First-principles data

D019 Ti$_3$Ga in P6$_3$/mmc by r2SCAN meta-GGA → ΔH$_f$ -0.35 eV per atom
PtIn in C2/m by r2SCAN meta-GGA → average volume per atom 18.9 Å³/atom
CdInAlTe$_4$ in I$\bar{4}$ by r2SCAN meta-GGA → calculated band-gap energy 1.80 eV
NaScSe2 in R-3m by the relaxation of a second structure type (r2SCAN) → DFT band gap change on transformation to the chalcopyrite structure 1.31 eV, volumetric change ΔV/V upon conversion to the chalcopyrite-type phase 32.6 %
Ag$_2$BeSiTe$_4$ in I$\bar{4}$ by r2SCAN meta-GGA → average volume per atom 28.1 Å³/atom
Ni$_3$FeS$_4$ in P$\bar{4}$3m by r2SCAN meta-GGA → B$_0$ 54 GPa
Te$_2$O$_5$ in P2$_1$ by r2SCAN meta-GGA → shear modulus 45 GPa, Young's modulus E 105 GPa
FeCo$_2$B in Pnma by the RPA on a reaction (on r2SCAN's orbitals) → energy released on reaction with solid S (RPA) 0.84 eV per S atom
Rb$_3$GaF$_6$ in Fm$\bar{3}$m by r2SCAN+rVV10 → mass per unit volume 4.07 g/cc, ΔE vs. competing phases 23 meV atom⁻¹, atomization energy per atom 4.13 eV per atom
Sc$_2$SnSb in R$\bar{3}$m by r2SCAN meta-GGA → mass per unit volume 5.39 g/cc, ΔE vs. competing phases 124 meV atom⁻¹, atomization energy per atom 4.25 eV per atom, D(E$_F$) 0.448 per eV per atom
4H-SiC in P6$_3$mc by AFQMC on cohesion (against r2SCAN) → ΔE$_{coh}$ (AFQMC − DFT) 0.03 eV per atom
Mg$_2$NiH$_4$ in Imm2 by r2SCAN meta-GGA → mass loss as H$_2$ in the first decomposition step 3.62 %
Mg$_3$TeO$_6$ in R$\bar{3}$ by derived from diffusion Monte Carlo on cohesion (with LDA's fixed nodes) and from the RPA on formation and cohesion (on r2SCAN's orbitals) → amount by which the random phase approximation underestimates the cohesive energy 0.06 eV per atom
AgHg$_2$AlSe$_4$ in I$\bar{4}$2m by r2SCAN+rVV10 → ΔH$_f$ -0.47 eV per atom
BiV5O10 in P1 by r2SCAN+U → mass per unit volume 5.67 g/cc, ΔE vs. competing phases 9 meV atom⁻¹
Cd4BeTe5 in I-4 by AMSET (on r2SCAN's bands) → electron mobility μ$_n$ in the solar cell 452.3 cm² V⁻¹ s⁻¹, hole mobility μ$_p$ in the solar cell 54.4 cm² V⁻¹ s⁻¹